DFT results

Within r2SCAN+rVV10, InSbSe3 [Pnma] is found to have a mass density of 5.80 g/cm3, an energy relative to competing phases of -10 meV/atom and a cohesive energy of 3.20 eV/atom. Experimentally, InSbSe3 (α, orthorhombic) has a density of 6.07 g/cm³.